We ran rev-vdW-DF2 with HSE06 band edges on In incorporated on the As sublattice (In_As) in As₂Se₃ [C2/m, no. 12] (Wyckoff letter i, multiplicity 4, first shell of 6 Se, mean neighbour distance 2.68 Å, atoms exchanged with the pure elements) (remark: not checked against measurements) and found that its formation energy with Fermi level in mid gap is -0.79 eV and its most stable charge with Fermi level in mid gap is 0.00 e.

When interstitial Ti in HfO2 [Pca21] (with the pure elements as reservoirs) is calculated with HSE06 (remark: a lower state may be missing; a hybrid suits this metal reservoir poorly; not checked against measurements), the formation energy with Fermi level in mid gap is 1.38 eV, the most stable charge with Fermi level in mid gap is 3 e, the formation energy with Fermi level at valence band top (charge +4) is -10.37 eV, the formation energy with Fermi level at valence band top (charge +3) is -7.73 eV, the formation energy with Fermi level at valence band top (charge +2) is -4.42 eV and the formation energy with Fermi level at valence band top (charge +1) is -0.05 eV.

When B incorporated on the N sublattice (B_N) in GaN (each chemical potential set to the energy per atom of the pure element) is calculated with rev-vdW-DF2 with HSE06 band edges (remark: not checked against measurements), the formation energy with Fermi level in mid gap is 5.06 eV and the most stable charge with Fermi level in mid gap is 0.00 e.

When Ge on Ce's site in ceria (CeO2) [Fm-3m] (with the pure elements as reservoirs) is calculated with r²SCAN with HSE06 band edges (remark: not checked against measurements), the formation energy with Fermi level in mid gap is 7.67 eV and the most stable charge with Fermi level in mid gap is 0.00 e.

We ran HSE06 on Bi on In's site in zinc-blende InP [F-43m] (with the pure elements as reservoirs) (remark: not checked against measurements) and found that its formation energy with Fermi level in mid gap is 2.10 eV, its most stable charge with Fermi level in mid gap is 1 e, its formation energy with Fermi level at valence band top (charge +2) is 1.08 eV, its formation energy with Fermi level at valence band top (charge +1) is 1.39 eV and its formation energy with Fermi level at valence band top (charge 0) is 2.18 eV.

We ran HSE06 on P at an interstitial site (Pᵢ) in MgO (each chemical potential set to the energy per atom of the pure element) (remark: a lower state may be missing; not checked against measurements) and found that its formation energy with Fermi level in mid gap is 8.76 eV, its most stable charge with Fermi level in mid gap is 3 e and its formation energy with Fermi level at valence band top (charge +3) is -1.05 eV.

We ran rev-vdW-DF2 with HSE06 band edges on interstitial B in bixbyite In2O3 [Ia-3] (with the pure elements as reservoirs) (remark: a lower state may be missing; an unsure finite-size correction; not checked against measurements) and found that its formation energy with Fermi level in mid gap is -4.09 eV and its most stable charge with Fermi level in mid gap is 3 e.

When Ru incorporated on the Zn sublattice (Ru_Zn) in ZnTe (each chemical potential set to the energy per atom of the pure element) is calculated with rev-vdW-DF2 with HSE06 band edges (remark: not checked against measurements), the formation energy with Fermi level in mid gap is 3.09 eV and the most stable charge with Fermi level in mid gap is 0.00 e.